First-principles data

AlN: AlN with 1 Ge, 1 O and 1 H added, and 1 Al and 2 N removed, structure 2397bd was studied in r2SCAN meta-GGA, where its E − E_initial equals -3.20 eV.
Within r2SCAN+rVV10, a Ta4N5(1 3 0) slab (I4/m) is found to have a surface energy σ of 1.88 J m⁻².
SmPdAu2 (I4/mmm) was studied in r2SCAN meta-GGA, where its formation energy per atom equals -0.75 eV atom⁻¹.
2H delafossite YCuO2 was studied in r2SCAN+rVV10, where its ρ_calc equals 5.04 g/cm^3, its E_hull (compound itself excluded from the hull) equals 35 meV atom⁻¹ and its atomization energy per atom equals 6.14 eV atom⁻¹.
Si: silicon with 1 F, 1 Sb and 1 Si added, structure 034a7c was studied in PBEsol, where its E − E_initial equals 0.06 eV.
rutile magnesium fluoride was studied in r2SCAN, with faces that a learned potential relaxed and DFT didn't, where its E_f (5 nm NP, from slabs relaxed by MLIP, not DFT) equals -3.760 eV atom⁻¹.
Within learned potential, on a structure that it relaxed and DFT didn't, the (001) surface of Zr2CoAu2 (I4/mmm) is found to have a MLIP adsorption energy of C (MLIP-relaxed structure, no DFT relaxation) of 2.38 eV, a CH3 adsorption energy from a machine learning potential (structure relaxed with that potential, not DFT) of 1.01 eV and an E_ads(C) − E_ads(CH3) (ML potential energies and geometry, not DFT-relaxed) of 1.38 eV.
Within r2SCAN meta-GGA, La2Th3N4 (R-3m) is found to have a mean atomic volume of 20.3 Å^3/atom.
Within r2SCAN meta-GGA, Y3Sc4Ni2 (P-62m) (remark: the magnetic order is undecided) is found to have a site magnetic moment (max.) of 0.41 μ_B, a net magnetization of 0.05 T, an abs((N_↑ − N_↓)/(N_↑ + N_↓)) at EF of 2 % and a lowest energy among non-FM spin configurations, referenced to FM of 1 meV per magnetic atom.
In2ZrBr6 (P4/mnc) was studied in vdW-DF-cx, where its magnetization M equals 0.00 μ_B/atom.
Within RPBE, a PrNiP2(1 1 1) slab (I-4m2) is found to have a carbon adsorption energy calculated with the RPBE functional of 2.24 eV, an E_ads of CH3 (RPBE) of 0.33 eV and an E_ads(C) − E_ads(CH3) (RPBE) of 1.91 eV.
Within r2SCAN+rVV10, V2MoO8 (Pmmn) is found to have a ρ_calc of 3.81 g/cm^3, an E_hull (compound itself excluded from the hull) of 30 meV atom⁻¹ and an atomization energy per atom of 5.84 eV atom⁻¹.